DFT results

LDA gives LiSnAs (space group R-3m) (-3% biaxial strain in the (10-10) plane, other dimensions held) a strain energy per atom of 14.79 meV atom⁻¹ and an average of the two in-plane principal stresses (tension taken as positive) of -3.858 GPa.

r2SCAN gives Zn₃Zr₂Ti (space group P4/mmm) (remark: doubtful) a phonon-limited basal-plane resistivity at room temperature of 29.04 micro-ohm cm, a c-axis ρe-ph at room temperature of 36.64 micro-ohm cm, an EPC constant λ of 0.080 and a mean free path of electrons at room temperature of 18.18 nm.